First-principles data

formula, symmetry, functional, result
cubic FeGaNiRh, #216, DFT (r2SCAN), number of electrons in occupied 4s states per Ga atom 1.2; occupied Ga 4s band centre relative to EF -7.90 eV; number of electrons in occupied 4p states per Ga atom 2.6; occupied Ga 4p band centre relative to EF -4.29 eV
orthorhombic Al2GaLa6, #71, DFT (r2SCAN), number of electrons in occupied 4p states per Ga atom 2.2; occupied Ga 4p band centre relative to EF -1.22 eV; number of electrons in occupied 3p states per Al atom 2.1; occupied Al 3p band centre relative to EF -1.20 eV
tetragonal Cl5CsFeRb2, #140, r²SCAN+U+rVV10, number of electrons in occupied 5p states per Cs atom 6.0; VBM-referenced center of mass of the occupied Cs 5p partial DOS -6.99 eV; number of electrons in occupied 4p states per Rb atom 6.0; VBM-referenced center of mass of the occupied Rb 4p partial DOS -9.58 eV; number of electrons in occupied 3d states per Fe atom 6.2; VBM-referenced center of mass of the occupied Fe 3d partial DOS -3.62 eV
monoclinic B4Hf3Mo, #6, DFT (r2SCAN), number of electrons in occupied 5d states per Hf atom 3.0; occupied Hf 5d band centre relative to EF -2.52 eV; number of electrons in occupied 4d states per Mo atom 5.1; occupied Mo 4d band centre relative to EF -2.47 eV; number of electrons in occupied 2p states per B atom 2.5; occupied B 2p band centre relative to EF -3.70 eV